Computed values

ZnO(0001) (wurtzite, hydroxylated, 5.6 bridging OH/nm²), surface Zn atom (bonded to 3 O, and to N of the adsorbate; 1.2 Å below the adsorbate-free surface's top heavy atom; one of 2 alike) beside intact adsorbed SiMe2(NMe2)2, adsorbed at an areal density of 0.92/nm² / r²SCAN on r²SCAN+rVV10 geometries (remark: the slab has an unscreened polarization field; a bond of the surface opens) / Bader charge of Zn (ground state) 1.25 e / Bader charge of Zn (with the core hole, counting its charge) 1.82 e / range of the initial-state Zn 2p3/2 shifts over the like atoms (highest less lowest) 0.24 eV
zinc interstitial in amorphous Nb$_{2}$O$_{5}$, q = +2, average of the lowest-energy sites of the cells / r2SCAN (remark: a learned potential made the glass) / Bader charge of Zn 1.42 e / net spin moment 0.0 μB